[r2SCAN+rVV10] five-coordinate site of α-AlF3(01-12), ligand transfer F* + SiCl(CH3)3 → Cl* + SiF(CH3)3, which hands Cl to a top Al atom (originally bonded to 5 F), 1.92 nm² cell (remark: not checked against measurements; the ligand ends on another atom): ΔE_rxn from the most strongly bound state found to the separated products = 1.83 eV
[r2SCAN+rVV10//rev-vdW-DF2] the reaction Ta(N(CH3)2)4(NH3)* → Ta(N(CH3)2)3(NH3)* + N(CH3)2* on N-terminated ε-TaN(10-11) (remark: this method puts whole depositions too far uphill): reaction energy E_rxn, non-interacting separate adsorbates = -2.33 eV
[r2SCAN+rVV10//rev-vdW-DF2] breakdown of CH3N(CH)CH2 already adsorbed on platinum (111) into CH3NCH2* and CH* (remark: not checked against measurements): reaction energy E_rxn, non-interacting separate adsorbates = -0.37 eV
[r2SCAN on r2SCAN+rVV10 geometries] x = 1.75 composition of a-SiOₓ modeled by Si40O70, reaction Si-Si + NH3 → Si-NH2 + H-Si of one molecule with one Si-Si bond, lowest found in a search over such bonds (remark: the same calculation in r2SCAN+rVV10 missed its lab check on reaction energies; the glass is a bond-switching model): reaction energy relative to the gas-phase molecule and the pristine glass (negative = exothermic) = -0.71 eV
[rev-vdW-DF2//r2SCAN+rVV10] amorphous Ta2O5 with 4.7×10¹⁴ OH/cm², reaction O-H* + O-Ta(NMe2)4* → (O)2Ta(NMe2)3* + HNMe2 (later ligand exchange; following O-H* + Ta(NMe2)5 → O-Ta(NMe2)4* + HNMe2; the grafted Ta is bonded to one O and one OH of the surface), 1.27 nm² cell (remark: not checked against measurements; one patch of a glass that a learned potential made): energy of reaction to the separated products = 0.03 eV, reaction energy to the separated products at the best site found = -0.24 eV, ΔE_r to the adsorbed product state, prior to desorption = -0.90 eV, energy required to desorb the gaseous product = 0.93 eV
[RPBE//rev-vdW-DF2] loss of one H atom from adsorbed CH2CHNCH2 to the surface, forming CH2NCHCH* and H*, on Al-terminated Ni2Al3(10-11) (remark: not checked against measurements): reaction energy E_rxn, non-interacting separate adsorbates = 0.29 eV
[optB88-vdW//rev-vdW-DF2] adsorbed CH3CH2OH → adsorbed CH2CH2OH + adsorbed H on Ir(111) bearing 2.5 Me-amd ligands per nm², 1.61 nm² cell, Me-amd: N,N'-dimethylacetamidinate (remark: not checked against measurements): reaction energy E_rxn, non-interacting separate adsorbates = 0.28 eV
[HSE06-D3(BJ)//r2SCAN+rVV10] Si(100)-(2×1) passivated with one H per dimer atom (two per dimer), etch step F2(g) → F (on a further Si) + F (on its neighbour Si), with the surface's Si-Si and Si-Si parted, and Si-Si formed (the first reaction of F2 near the Si-Si back bond of (*Si)2(*SiH)SiH), 1.18 nm² cell (remark: not checked against measurements): energy change from the separated reactants to the product = -5.71 eV
[rev-vdW-DF2] the reaction Ni(tmeda)Cl* + Al(CH3)3Cl* → Ni(tmeda)(CH3)Cl* + Al(CH3)2Cl* on Ni(111), tmeda: tetramethylethylenediamine (remark: this method puts whole depositions too far uphill; a bond is so stretched that an adsorbate may be little more than its pieces; a pose with a barely broken bond is lower): reaction energy E_rxn, non-interacting separate adsorbates = 0.58 eV
[RPBE//rev-vdW-DF2] adsorbed Al(CH3)2ClI → adsorbed Al(CH3)2Cl + adsorbed I on θ-CuAl2(101) with Al/Cu termination (remark: this method puts whole depositions too far uphill): reaction energy E_rxn, non-interacting separate adsorbates = -0.39 eV
[RPBE//rev-vdW-DF2] HfSi(210) surface reaction SiFI* → SiI* + F* (Si-terminated slab, cell edges b < c < a) (remark: not checked against measurements): reaction energy E_rxn, non-interacting separate adsorbates = -0.28 eV
[HSE06-D3(BJ)//r2SCAN+rVV10] diamond(100)-(2×1) with H on both atoms of every dimer, one each, etch step (*C)2(*CH)CH + O(g) → (*C)2(*CH)C• + OH(g) (O• taking H), 1.01 nm² cell (remark: not checked against measurements; other bonds change too): energy of the separated products relative to the separated reactants = 0.05 eV, energy change from the separated reactants to the products as adsorbed, desorption not included = -0.96 eV, E_des(product) = 1.01 eV
[ωB97M-V//r2SCAN+rVV10] hydroxylated α-cristobalite SiO2(101) with 4.9 single silanols per nm², reaction O-AlEt2* + OH → O-AlEt(OH)* + Et (ligand's substitution by a radical; following O-H* + AlEt3 → O-AlEt2* + C2H6; the grafted Al is bonded to one O and one OH of the surface), 1.63 nm² cell (remark: not checked against measurements): reaction energy with both reactants and products at infinite separation = -2.35 eV, reaction energy at the most stable site found, from separated reactants to separated products = -2.58 eV, E_rxn with the gaseous product still adsorbed, relative to the separated reactants = -2.69 eV, energy required to desorb the gaseous product = 0.33 eV
[r2SCAN+rVV10//rev-vdW-DF2] RuH2(PF3)2(ads) → RuH2(PF3)(ads) + PF3(ads) on mixed-terminated (Al/Ru) RuAl(110) (remark: this method puts whole depositions too far uphill; a bond is so stretched that an adsorbate may be little more than its pieces; a ligand is bound by another atom than usual; the slab's lower magnetic state isn't used): reaction energy E_rxn, non-interacting separate adsorbates = -0.54 eV
[r2SCAN+rVV10//rev-vdW-DF2] reaction Mo(CH3C(O)CC(CH3)O)(acac)* → Mo(acac)* + CH3C(O)CC(CH3)O* on Mo(110) precovered with 11.4 O per nm², 1.75 nm² cell, acac: acetylacetonate (remark: this method puts whole depositions too far uphill; the layer rearranges into a higher form than its reference, and a lower one may exist; an adsorbed state may be short-lived; the layer has a lower arrangement that the search missed): reaction energy E_rxn, non-interacting separate adsorbates = -1.60 eV
[rev-vdW-DF2] *Al(CH2CHCH2)(CH3)2 → *Al(CH3)2 + *CH2CHCH2 on the Al-terminated (100) facet of NiAl (remark: this method puts whole depositions too far uphill): reaction energy E_rxn, non-interacting separate adsorbates = -0.59 eV
[r2SCAN+rVV10//rev-vdW-DF2] reaction Hf(CH3O)(MeCp)2N* + H* → Hf(MeCp)2N* + CH3OH* on Hf/N-terminated HfN(100) (remark: this method puts whole depositions too far uphill; an adsorbate's ring lies on the surface, and has nearly left its metal): reaction energy E_rxn, non-interacting separate adsorbates = 1.76 eV
[RPBE//rev-vdW-DF2] reaction SiH2I2* → SiHI2* + H* on Si-terminated NbSi2(10-12) precovered with 3.9 N(CH3)2 per nm², 1.53 nm² cell (remark: not checked against measurements; an adsorbed state may be short-lived; it may split as it lands; the surface itself rearranges; a bond is so stretched that an adsorbate may be little more than its pieces; the layer rearranges into a higher form than its reference, and a lower one may exist): reaction energy E_rxn, non-interacting separate adsorbates = 0.60 eV
[r2SCAN+rVV10//rev-vdW-DF2] the reaction Zr(C2H4)CpCl2* → ZrCpCl2* + C2H4* on Al-terminated D023-ZrAl3(110) (remark: this method puts whole depositions too far uphill): reaction energy E_rxn, non-interacting separate adsorbates = -0.33 eV
[optB88-vdW//rev-vdW-DF2] the reaction CH3CH2I* → CH3CHI* + H* on Rh(111) precovered with 5.0 I per nm², 1.01 nm² cell (remark: not checked against measurements): reaction energy E_rxn, non-interacting separate adsorbates = 0.35 eV
[HSE06-D3(BJ)//r2SCAN+rVV10] Si3N4 (amorphous, surface NH2: 4.3 nm⁻², surface NH: 4.3 nm⁻²), etch step (*N)2(*NH)Si(NH2) + HF(g) + H2O(g) → (*N)2SiF(NH2)···*NH2 + H2O(g) (HF adding across the Si-N back bond (to *NH), with H2O as the proton's relay), at the Si that starts bonded to N at 1.71, N at 1.71, N at 1.81 and N at 1.85 Å, 1.16 nm² cell (remark: not checked against measurements; its edge-sharing tetrahedra may be unusually reactive; one patch of a glass that a learned potential made; one site of one small amorphous model; other bonds change too; the surface is metastable, as it has a lower form): E_rxn (non-interacting products minus non-interacting reactants) = -2.66 eV
[r2SCAN+rVV10] H/Si(001)-(2×1), reaction Si(SiH3)4(g) + H* → Si(SiH3)3* + SiH4(g) (exchange with a surface group; the two bonds swap partners) at a surface Ge atom next to Ge, 2.36 nm² cell (remark: not checked against measurements): reaction energy with both reactants and products at infinite separation = -0.65 eV
[rev-vdW-DF2//r2SCAN+rVV10] bare Al(111), reaction ZnEt* → Zn* + Et* (further dissociation; following ZnEt2 → ZnEt* + Et*; the grafted Zn is bonded to three Al of the surface), 1.10 nm² cell (remark: not checked against measurements): reaction energy = 0.16 eV, ΔE_r (product at best site found) = -0.17 eV
[optB88-vdW//rev-vdW-DF2] the reaction Ti(CH3CH(CH2)O)(CH3CH(CH3)O)3* → Ti(CH3CH(CH3)O)3* + CH3CH(CH2)O* on Si/Ti-terminated Ti5Si3(0001) (remark: this method puts whole depositions too far uphill; the program warned about an electronic state): reaction energy E_rxn, non-interacting separate adsorbates = -0.90 eV